First-principles data

amorphous SiO$_2$ with a surface OH density of 4.1 nm⁻², band of the O-H stretch of OH bonded to Si (2 modes per cell) at the reacting site after the step O-H* + O-Ru(C5H5)* → (O)2Ru* + CpH (earlier: RuCp2 binds at O-H and loses Cp as CpH), 1.5 nm² surface cell
functional: rev-vdW-DF2
remark: not checked against measurements; one small patch, and a learned potential made the glass; the product may have lower forms
infrared intensity (per cell, field normal to the surface): 33 km/mol